Calculated properties

O dangling bond on a single Si near the SiO2/Si(001) interface (model 4), 3.1 Å into the amorphous SiO2 from interface 2 by TASK (remark: one site in one model; shallow levels aren't counted; a metastable neutral radical may be missing) → stable charge across the gap of Si -1 e
Si dangling bond (backed by two N and one O) with added OH near the interface of Si2N2O on Si(001), 3.5 Å into the amorphous Si2N2O from interface 1 by r²SCAN (remark: one site in one model; shallow levels aren't counted; a lower structure may be missing) → stable charge across the gap of Si 0.00 e
an O vacancy near the interface of Si4O5N2 on Si(001), 3.4 Å into the amorphous Si4O5N2 from interface 2, at a site bonded to 2 Si by r²SCAN (remark: one site in one model; shallow levels aren't counted) → stable charge across the gap of Si 0.00 e
near-interface Si2O≡Si• center with added H in Al2O3/Si(001), 0.6 Å into the Si from interface 1, the upper (001) face of Si against Al2O3 by r²SCAN (remark: one site in one model; shallow levels aren't counted; a lower structure may be missing) → stable charge across the gap of Si 0.00 e
dangling bond on nitrogen bridging two silicon atoms, with hydrogen introduced, near the interface of a Si3N4 film on (001)-oriented Si, 4.4 Å into the amorphous Si3N4 from interface 1 by r²SCAN (remark: one site in one model; shallow levels aren't counted; a lower structure may be missing) → stable charge across the gap of Si 0.00 e
Si dangling bond (backed by two Si and one O) with As in place of the Si near the interface of HfO2/SiO2 on Si(001), 0.6 Å into the Si from interface 1, the upper (001) face of Si against SiO2 by HSE (remark: one site in one model; shallow levels aren't counted) → stable charge across the gap of Si 0.00 e
V_O near the interfaces of a ZrO2/SiO2 bilayer on Si(001), 2.2 Å into the amorphous SiO2 from interface 1, the upper (001) face of Si against SiO2, at a site bonded to 2 Si by TASK (remark: one site in one model; shallow levels aren't counted) → stable charge across the gap of Si 0.00 e
an O vacancy near the interface of HfO2 on Si(001), 0.3 Å into the amorphous HfO2 from interface 1, the upper (001) face of Si against HfO2 by r²SCAN (remark: one site in one model; shallow levels aren't counted; the defect moves or rebonds away from this site; a nearby site is lower) → stable charge across the gap of Si 0.00 e